According to HSEsol, a vanadium-for-Cr substitution (site 1 of 2) in Cr<sub>3</sub>Se<sub>4</sub> (space group P-1) (1 in 12) has a M<sub>tot</sub> per cell of 1 μ_B and a largest single-site spin moment (m<sub>max</sub>) of 3.446 μ_B.
At the EAM (force field) level, the (010) surface of Pd3Ag4 (space group Immm) (7.9 Å film) shows a specific surface energy of 1.21 J/m^2.
At the HISS level, an atomically thin sheet of ZnPSeS<sub>2</sub> shows a VBM depth below vacuum of 6.91 eV.
According to r²SCAN, the (100) surface of TaNO (space group I41md) (7.8 Å film) has a VBM depth below vacuum of 6.55 eV.
At the PET-OMat-S (machine-learned potential) level, a neutral Cd monovacancy (site 1 of 8) in ordered CdS<sub>0.375</sub>Se<sub>0.625</sub> (space group P3m1) (48-atom cell, from the pure elements) shows a defect formation energy of 3.39 eV.
At the r²SCAN level, the (11-20) CoAg<sub>2</sub>Cu surface (space group R3m) (5.4 Å film) shows a specific surface energy of 1.20 J/m^2.
According to r²SCAN, a (10-10)-cut slab of Sc<sub>3</sub>Ru<sub>2</sub>NiSn<sub>3</sub> (about 13 Å thick (on the ordered crystal's own axes), with Hf for the outermost Sc) has a DOS within ~0.2 eV of E<sub>F</sub> of 0.577 states/eV per atom.
According to PBEsol, Ba2Zn2SiSn (space group P-6m2) has a compression modulus of 44 GPa.
At the BEEF-vdW level, TiNiSi (space group P-62m) (remark: doubtful: it includes the strain energy of another functional's geometry) shows a heat of formation of -0.78 eV atom⁻¹.
According to mTASK, neutral interstitial Ge in Zr<sub>5</sub>TaGe<sub>4</sub> (space group P4/m) (30-atom cell) has a DOS within ~0.4 eV of E<sub>F</sub> of 0.431 states/eV per atom.
At the PBEsol level, the (010) TaWMo<sub>2</sub> surface (space group Imm2) (6.7 Å film) shows an E<sub>vac</sub> − E<sub>F</sub> of 4.81 eV.
At the optB86b-vdW level, a Ga-for-Al substitution (site 6 of 7) in Ti<sub>4</sub>ZnAl<sub>11</sub> (space group P4mm) (9.09% Ga) shows a DOS within ~0.4 eV of E<sub>F</sub> of 0.362 states/eV per atom.
At the HISS level, a sheet of TiV2Se6 (space group C2/m) (1 layer) (remark: doubtful: this k-mesh is coarse for a metal) shows an E<sub>vac</sub> − E<sub>F</sub> of 6.20 eV.
According to r²SCAN, CaZn<sub>3</sub>In<sub>4</sub>N<sub>4</sub> (space group I4mm) has a ρ of 6.250 g/cm^3, a mean distance to the closest neighbouring atom of 2.191 Å, a lattice parameter a of 4.454 Å, a length of lattice vector c of 20.13 Å, a Ca–neighbour distance averaged over the 5 closest atoms of 2.268 Å and a Zn–neighbour distance averaged over the 5 closest atoms of 2.240 Å.
According to r²SCAN, a Pb-for-Ga substitution (next to 4 N) in Ga<sub>3</sub>Al<sub>2</sub>N<sub>4</sub>P (space group Cm) (1 in 9) has a DOS within ~0.4 eV of E<sub>F</sub> of 0.119 states/eV per atom.
At the HSE06 level, a neutral Ni monovacancy (site 1 of 4) in Fe<sub>4</sub>PdNi<sub>7</sub> (space group P-1) (24-atom cell) shows a DOS within ~0.4 eV of E<sub>F</sub> of 0.328 states/eV per atom, a spin polarization near the Fermi level of -34.88 %, a M<sub>tot</sub> per cell of 36.41 μ_B and a largest single-site spin moment (m<sub>max</sub>) of 3.407 μ_B.